Calculated properties

PuH3 in P-3m1, Zr substituting for Pu, 1 in 12
functional: DFT-PBEsol
substitution energy: -0.38 eV

TaVCrC2 in R3m, Si substituting for C (next to 3 Ta and 3 V), 1 in 14
functional: r²SCAN+rVV10
substitution energy: 3.75 eV